- BaCu2ZrS4 (I222): DFT-r2SCAN electrons per atom (filled shells, Ba 5p) 6.0, band centre from the valence band top (filled shells, Ba 5p) -13.27 eV, electrons per atom (filled shells, Cu 3d) 9.7, band centre from the valence band top (filled shells, Cu 3d) -2.16 eV, electrons per atom (filled shells, Zr 4d) 2.7, electrons per atom (filled shells, S 3p) 4.9
- Mg2FeRh5B2 (P4/mbm): DFT-r2SCAN electrons per atom (filled shells, Fe 3d) 6.4, band centre from the Fermi level (filled shells, Fe 3d) -3.80 eV, electrons per atom (filled shells, Rh 4d) 8.4, band centre from the Fermi level (filled shells, Rh 4d) -2.92 eV, electrons per atom (filled shells, B 2p) 2.5, band centre from the Fermi level (filled shells, B 2p) -4.63 eV
- Ti2InS (R3m): DFT-r2SCAN electrons per atom (filled shells, S 3p) 4.4, band centre from the Fermi level (filled shells, S 3p) -6.33 eV
- CaYGa2 (Fm-3m): DFT-r2SCAN electrons per atom (filled shells, Y 4d) 2.1, band centre from the Fermi level (filled shells, Y 4d) -2.32 eV, electrons per atom (filled shells, Ga 4s) 1.4, band centre from the Fermi level (filled shells, Ga 4s) -6.23 eV, electrons per atom (filled shells, Ga 4p) 2.5, band centre from the Fermi level (filled shells, Ga 4p) -1.84 eV
- CaLaZnGe (F-43m): DFT-r2SCAN electrons per atom (filled shells, La 5d) 2.7, band centre from the Fermi level (filled shells, La 5d) -2.29 eV, electrons per atom (filled shells, La 4f) 0.2, band centre from the Fermi level (filled shells, La 4f) -1.14 eV, electrons per atom (filled shells, Zn 3d) 10, band centre from the Fermi level (filled shells, Zn 3d) -7.60 eV
- RaGdAuSe3 (Cmcm): r²SCAN+rVV10 electrons per atom (filled shells, Gd 5d) 1.9, electrons per atom (filled shells, Gd 4f) 7.1, band centre from the valence band top (filled shells, Gd 4f) -5.06 eV, electrons per atom (filled shells, Au 5d) 9.7, band centre from the valence band top (filled shells, Au 5d) -3.79 eV, electrons per atom (filled shells, Se 4p) 4.9
- La4Rh3 (R-3m): DFT-r2SCAN electrons per atom (filled shells, La 5d) 2.1, band centre from the Fermi level (filled shells, La 5d) -2.24 eV, electrons per atom (filled shells, La 4f) 0.2, band centre from the Fermi level (filled shells, La 4f) -1.97 eV, electrons per atom (filled shells, Rh 4d) 8.3, band centre from the Fermi level (filled shells, Rh 4d) -2.41 eV
- SrCa4Au2 (P21/m): DFT-r2SCAN electrons per atom (filled shells, Au 5d) 9.9, band centre from the Fermi level (filled shells, Au 5d) -4.81 eV